crystal & symmetry & case & functional & result \\
\hline
B4 Ir6 Lu1 Sc1 & P6/mmm, No. 191 & - & r²SCAN & formation energy per atom -0.7 eV atom⁻¹ \\
Au1 Cu3 Lu4 O12 & Pm, No. 6 & - & r²SCAN & magnetization M 0.0 Bohr magnetons per atom \\
Be1 Cl3 I1 K2 & P21, No. 4 & - & r²SCAN & V/N 31 Å³ per atom \\
Li1 O2 V1 & I41/amd, No. 141 & gap: HSE06, wavelength: 589, thickness: 500 & an independent-particle absorption spectrum (r²SCAN+U, shifted to HSE06's gap) & calculated absorption onset offset E_onset − Eg 0.18 eV; refractive index at 589 nm 2.30; 589 nm birefringence 0.221 \\
Pt1 Si1 Ti1 & F-43m, No. 216 & - & r²SCAN & theoretical density 8.91 g/cm^3; decomposition energy (negative if stable) 12 meV/atom; cohesive energy per atom 6.07 eV atom⁻¹ \\
NaPbFe2O6 & Fm-3m & - & r²SCAN & formation energy per atom -1.3 eV atom⁻¹ \\
perovskite LaZrO2N & - & - & r²SCAN & V/N 14 Å³ per atom \\
Br3 Cs1 Sc1 & P63/mmc, No. 194 & - & r²SCAN+rVV10 & V/N 32 Å³ per atom \\
NaCu4S4 & P-3m1 & - & r²SCAN & theoretical density 4.33 g/cm^3; decomposition energy (negative if stable) 65 meV/atom; cohesive energy per atom 3.58 eV atom⁻¹; DOS at the Fermi level 0.29 per eV per atom \\
HfTaSi & Pnma & - & GGA-PBE & formation energy per atom -0.7 eV atom⁻¹ \\
Li1 Sb1 Sr1 & Pnma, No. 62 & - & HSE & calculated direct band gap 1.16 eV \\
Cr3 Fe1 S6 & R3, No. 146 & - & r²SCAN & FM stabilisation energy with both spin configurations on a common structure -178.7 meV per magnetic atom; change in E_AFM − EFM per 1% volume expansion 7.88 meV per magnetic atom; ratio of magnetic moment magnitudes, parallel to antiparallel spin order 1.04 \\
Ag2 O11 Ta4 & Cm, No. 8 & - & r²SCAN & theoretical density 8.37 g/cm^3; decomposition energy (negative if stable) 30 meV/atom; cohesive energy per atom 6.62 eV atom⁻¹ \\
Cl3 K1 Mn1 & Imma, No. 74 & - & r²SCAN+rVV10 & magnetization M 0.0 Bohr magnetons per atom \\
Ag1 I5 Li4 & R3m, No. 160 & - & r²SCAN+rVV10 & theoretical density 4.37 g/cm^3; cohesive energy per atom 2.75 eV atom⁻¹ \\
La13 Rh4 Sb9 Te4 & R3, No. 146 & - & r²SCAN & theoretical density 6.63 g/cm^3; decomposition energy (negative if stable) 13 meV/atom; cohesive energy per atom 4.95 eV atom⁻¹; DOS at the Fermi level 0.05 per eV per atom \\